Computed values

According to r2SCAN, SrZnBiF (space group P4/nmm) (+0.5% equibiaxial strain in (001)) has an E_strained − E_unstrained of 0.309 meV/atom and an average in-plane normal stress (+ tensile, − compressive) of 0.425 GPa. According to PBEsol, CdHg3Zn4Se8 (space group P3m1) (-1.6% equibiaxial strain in (10-10)) has an E_strained − E_unstrained of 3.422 meV/atom and an average in-plane normal stress (+ tensile, − compressive) of -1.372 GPa. According to r2SCAN, cassiterite (tin dioxide) (+1.6% [110] uniaxial strain, lateral dimensions fixed) has an E_strained − E_unstrained of 3.871 meV/atom and a uniaxial stress (tension positive) of 6.275 GPa. According to GAM, In7GaP2As6 (space group Pmm2) (+2% biaxial strain parallel to (001), zero out-of-plane strain) has an E_strained − E_unstrained of 6.773 meV/atom and an average in-plane normal stress (+ tensile, − compressive) of 1.840 GPa. According to MACE-MPA-0 (machine-learned potential), Ca2MnBiO6 (space group C2/m) (-0.8% [010] uniaxial strain) has an E_strained − E_unstrained of 0.459 meV/atom and a uniaxial stress (tension positive) of -1.402 GPa. At the PET-OMat-S (machine-learned potential) level, VPd4Au3 (space group Fmmm) (-1% biaxial strain in the (001) plane) shows an E_strained − E_unstrained of 1.497 meV/atom and an average in-plane normal stress (+ tensile, − compressive) of -1.532 GPa. At the PET-OMat-S (machine-learned potential) level, Ba2ScTaO6 (space group P4/mmm) (-1% [001] uniaxial strain) shows an E_strained − E_unstrained of 0.886 meV/atom and a uniaxial stress (tension positive) of -2.000 GPa. At the PBEsol level, Hg3Zn3Se4Te2 (space group P3m1) (-3% uniaxial strain along [0001]) shows an E_strained − E_unstrained of 5.643 meV/atom and a uniaxial stress (tension positive) of -2.107 GPa. At the BEEF-vdW level, Cu2HfSSe2 (space group C2/m) (-2.4% uniaxial strain along [010]) shows an E_strained − E_unstrained of 3.494 meV/atom and a uniaxial stress (tension positive) of -2.172 GPa. According to EAM (force field), ε-cobalt (space group P4132) (-4.5% biaxial strain parallel to (110), zero out-of-plane strain) has an E_strained − E_unstrained of 73.08 meV/atom and an average in-plane normal stress (+ tensile, − compressive) of -26.06 GPa. According to GFN1-xTB (tight binding), 3R-tungsten disulfide (space group R3m) (+1% [1-100] uniaxial strain) (remark: doubtful: it relaxed to a cell whose proportions differ from the given one's by over 8%) has an E_strained − E_unstrained of 1.023 meV/atom and a uniaxial stress (tension positive) of 1.914 GPa. At the PBEsol level, wurtzite-stannite Cu2HgGeS4 (space group Pmn21) (+0.75% biaxial strain in the (010) plane) shows an E_strained − E_unstrained of 0.810 meV/atom and an average in-plane normal stress (+ tensile, − compressive) of 0.970 GPa. According to MACE-MPA-0 (machine-learned potential), MoWCo4Ni2 (space group Cmmm) (-2.4% equibiaxial strain in (010)) has an E_strained − E_unstrained of 22.20 meV/atom and an average in-plane normal stress (+ tensile, − compressive) of -13.42 GPa. At the r2SCAN level, CuAuBi2Te6 (space group Cm) (+1.6% [001] uniaxial strain) shows an E_strained − E_unstrained of 1.309 meV/atom and a uniaxial stress (tension positive) of 0.759 GPa. According to rev-vdW-DF2, In3GaSe3S (space group Cm) (+1% biaxial strain in the (100) plane) has an E_strained − E_unstrained of 1.327 meV/atom and an average in-plane normal stress (+ tensile, − compressive) of 0.782 GPa. At the PET-OMAD-S (machine-learned potential) level, Ta2Co (space group I4/mcm) (-3% [110] uniaxial strain) shows an E_strained − E_unstrained of 6.178 meV/atom and a uniaxial stress (tension positive) of -4.398 GPa. At the PBEsol level, In4Al2Sb3As3 (space group P-4m2) (+1.2% equibiaxial strain in (001)) shows an E_strained − E_unstrained of 1.861 meV/atom and an average in-plane normal stress (+ tensile, − compressive) of 0.839 GPa. At the r2SCAN level, Au2CuSn4 (space group C2/m) (+4.5% biaxial strain parallel to (010), zero out-of-plane strain) (remark: doubtful) shows an E_strained − E_unstrained of 39.08 meV/atom. At the vdW-DF-cx level, ordered InP0.2As0.8 (space group Imm2) (+2.25% biaxial strain parallel to (100), zero out-of-plane strain) shows an E_strained − E_unstrained of 11.12 meV/atom and an average in-plane normal stress (+ tensile, − compressive) of 2.638 GPa. At the SevenNet-0+D3(BJ) (machine-learned potential) level, HgAsSb (space group P3m1) (-1% equibiaxial strain in (0001)) shows an E_strained − E_unstrained of 0.642 meV/atom and an average in-plane normal stress (+ tensile, − compressive) of -0.420 GPa. At the LDA level, Ga2NSb (space group P3m1) (+4.5% shear strain between [1-100] and [0001]) (remark: doubtful) shows an E_strained − E_unstrained of 2.224 meV/atom. At the PBEsol level, Cu2ZnO4 (space group I41/a) (-1.2% biaxial strain in the (001) plane) shows an E_strained − E_unstrained of 2.592 meV/atom and an average in-plane normal stress (+ tensile, − compressive) of -3.349 GPa. According to GFN1-xTB (tight binding), a two-dimensional (2D) nanosheet of TiSSe (+1% in-plane uniaxial strain perpendicular to the shortest lattice vector) has an E_strained − E_unstrained of 0.341 meV/atom and an in-plane uniaxial stress (+ tensile, − compressive) of 0.379 N/m. At the MACE-MPA-0 (machine-learned potential) level, AuAg4CuSn4 (space group Pm) (+2% biaxial strain parallel to (001), zero out-of-plane strain) shows an E_strained − E_unstrained of 6.184 meV/atom and an average in-plane normal stress (+ tensile, − compressive) of 2.131 GPa.